The etch step (*Ge)GeBr3 + Br(g) → *Ge• + GeBr4(g) (Br• breaking the last Ge-Ge back bond; once the site has reacted with 2 HBr) on Ge(111) capped by a monolayer of H, one on each topmost Ge (1.25 nm² cell) was studied in r2SCAN+rVV10 (remark: its electronic state is in doubt), where its interatomic Ge-Br distance in the activated complex (bond made by the reaction) equals 3.02 Å, its Ge–Ge distance at the saddle point, bond broken by the reaction equals 2.64 Å and its lower bound on the imaginary-mode wavenumber of the transition state equals 132 cm^-1.